Compound, Space group, Case, Method, Result
SrPd4Si2 (001) surface, P42/mnm, 5.6 Å thick film, DFT-PBEsol, D(E) averaged from about 0.2 eV below to about 0.2 eV above E_F 0.395 states/eV per atom
CoNi3Ag2Sb8, Cm, -, DFT-PBEsol, mean bond length at the Co site for 8-fold coordination 2.704 angstrom; mean bond length at the Ni site for 8-fold coordination 2.724 angstrom
HfRhPtAl, I-4m2, "substitutional gallium on the aluminum site (Ga_Al), 1 of 8 replaced", DFT-PBEsol, D(E) averaged from about 0.4 eV below to about 0.4 eV above E_F 0.332 states/eV per atom
Nb8CN3, P-3m1, "substitutional oxygen on the nitrogen site (O_N) (site 2 of 2), 1 of 12 replaced", DFT-HSE06, substitutional energy -0.32 eV